Simulation summary

1. MoSi2 (I4/mmm), cleavage through a sheet of Co on Mo sites in the (001) plane, C11b structure, 2.44 Co per nm² or 1 per 4 primitive cells of the plane, neutral cell, cut between atomic planes 1.33 Å apart, with Si outermost on both sides: r2SCAN meta-GGA max. atomic magnetic moment (rigid opening displacement δ = 2.2 Å) 1.37 μ_B, largest site magnetic moment with the two halves moved rigidly far apart 1.43 μ_B
2. Rh (Fm-3m), freestanding (100) thin film (t = 1.14 nm), 6 atomic planes, ordered array of 6.9 Cl adatoms per nm² on the upper surface: r2SCAN meta-GGA (remark: magnetic here, unlike the bulk, perhaps spuriously; functionals differ widely on its moments) maximum magnetic moment per atomic site 0.34 μ_B, min. on-site moment μ_min (negative if antiparallel to μ_max) -0.06 μ_B, Σμ_i over all atoms in the 13-atom cell 1.04 μ_B
3. AlTi (P4/mmm), freestanding (111) thin film (t = 1.39 nm), 6 atomic monolayers, 4-atom cell indexing: r2SCAN meta-GGA (remark: a lower magnetic state may have been missed; magnetic here, unlike the bulk, perhaps spuriously) maximum magnetic moment per atomic site 1.12 μ_B, min. on-site moment μ_min (negative if antiparallel to μ_max) -0.22 μ_B, Σμ_i over all atoms in the 12-atom cell 2.36 μ_B
4. NTa (Fm-3m), free-standing [110] NW (diameter 0.42 nm), Ta2N2 per period, 4 atoms in total: PBEsol on rescaled r2SCAN geometries (remark: another spin state competes) maximum magnetic moment per atomic site 0.31 μ_B, min. on-site moment μ_min (negative if antiparallel to μ_max) 0.02 μ_B, Σμ_i over all atoms in the 4-atom cell 0.66 μ_B
5. Co (Fm-3m), freestanding (110) thin film (t = 1.1 nm), number of atomic layers N = 9: DFT (PBEsol) (remark: a lower magnetic state may have been missed) maximum magnetic moment per atomic site 1.82 μ_B, min. on-site moment μ_min (negative if antiparallel to μ_max) 1.60 μ_B, Σμ_i over all atoms in the 9-atom cell 14.98 μ_B
6. Ru (P63/mmc), (0001) cleavage through a layer of substitutional Fe on Ru sites, 1 Fe per 4 primitive in-plane unit cells (planar density 3.95 × 10¹⁴ cm⁻²), electrically neutral cell, fracture plane between layers initially 2.13 Å apart: r2SCAN meta-GGA max. atomic magnetic moment (rigid opening displacement δ = 2.2 Å) 3.18 μ_B, largest site magnetic moment with the two halves moved rigidly far apart 3.17 μ_B
7. NTa2 (P-3m1), free-standing [0001] NW (diameter 0.65 nm), Ta8N4 per period, 12 atoms in total: PBEsol on rescaled r2SCAN geometries maximum magnetic moment per atomic site 0.08 μ_B, min. on-site moment μ_min (negative if antiparallel to μ_max) -0.01 μ_B, Σμ_i over all atoms in the 12-atom cell 0.17 μ_B
8. CoSi (P213), freestanding (100) thin film (t = 1.75 nm), 32 atomic planes, top and bottom both Co/Si-terminated, each 0.87 Å from the next Co/Si layer inward as cut, ordered overlayer of 5.2 F adatoms per nm² on the upper surface: r2SCAN meta-GGA (remark: magnetic here, unlike the bulk, perhaps spuriously; functionals differ widely on its moments) maximum magnetic moment per atomic site 0.84 μ_B, min. on-site moment μ_min (negative if antiparallel to μ_max) -0.18 μ_B, Σμ_i over all atoms in the 33-atom cell 3.05 μ_B
9. ScAl (Pm-3m), free-standing 1.08 nm diameter [100] nanowire, 16 atoms per repeat, as Al8Sc8: r2SCAN meta-GGA (remark: magnetic here, unlike the bulk, perhaps spuriously; functionals differ widely on its moments; its moments gain little, and may vanish with more k-points) maximum magnetic moment per atomic site 0.11 μ_B, min. on-site moment μ_min (negative if antiparallel to μ_max) -0.11 μ_B, Σμ_i over all atoms in the 16-atom cell 0.00 μ_B
10. MoP (P-6m2), freestanding (11-20) thin film (t = 1.13 nm), 7 atomic planes, ordered array of 5.6 H adatoms per nm² on the upper surface: RPBE on rescaled r2SCAN geometries (remark: functionals differ widely on its moments) maximum magnetic moment per atomic site 0.36 μ_B, min. on-site moment μ_min (negative if antiparallel to μ_max) -0.01 μ_B, Σμ_i over all atoms in the 15-atom cell 0.74 μ_B
11. Al3Ir (P63/mmc), freestanding (0001) thin film (t = 0.77 nm), 6 atomic planes, both surfaces truncated at the Al plane 1.32 Å above the next Al/Ir plane: RPBE on rescaled r2SCAN geometries maximum magnetic moment per atomic site 0.10 μ_B, min. on-site moment μ_min (negative if antiparallel to μ_max) -0.10 μ_B, Σμ_i over all atoms in the 8-atom cell 0.00 μ_B
12. OsSi (Pm-3m), freestanding (100) thin film (t = 1.91 nm), 13 atomic planes thick, silicon outermost on each side: PBEsol on rescaled r2SCAN geometries (remark: functionals differ widely on its moments) maximum magnetic moment per atomic site 0.00 μ_B